As dangling bond (backed by one Al, one Ga and one In) with added Cl near the interface of Al2O3 on As-terminated In0.5Ga0.5As(001), site in In$_{0.5}$Ga$_{0.5}$As, distance to interface 2 = 0.8 Å, lower (001) face with As termination, next to Al$_2$O$_3$ by HISS (remark: one site in one model; shallow levels aren't counted; a lower structure may be missing; the passivant doesn't stay bonded at the defect; includes a wider rearrangement of the stack; the defect moves or rebonds away from this site) -> thermodynamically stable charge state for E$_F$ at the In$_{0.5}$Ga$_{0.5}$As valence band maximum -1 e, most stable defect charge when the Fermi energy is at the bottom of the In$_{0.5}$Ga$_{0.5}$As conduction band -2 e